DFT results

According to DFT (PBEsol), a germanium-on-carbon substitution (GeC) (next to 2 Mo, 1 Ti and 3 Zr) in triclinic zirconium titanium molybdenum carbide (Zr2TiMoC4) (P-1) (1/16 substitution) has an energy of substitution of 2.36 eV.
According to HSE06 hybrid DFT, a tin-on-gallium substitution (SnGa) (8-fold site) in orthorhombic La2Pt4PdGa3 intermetallic (C222) (1/9 substitution) has an electronic DOS in a window of about ±0.4 eV centered on the Fermi energy of 0.369 states/eV per atom.
According to HSE06 hybrid DFT, tetragonal magnesium yttrium chromium boride (MgY2CrB) (P4/mmm) has a magnetization M of 0.59 μ_B/atom.
According to optB88-vdW, tetragonal K2LiAg3V2O8 (P-4) (remark: doubtful: it includes the strain energy of another functional's geometry) has a formation energy per atom of -1.97 eV per atom.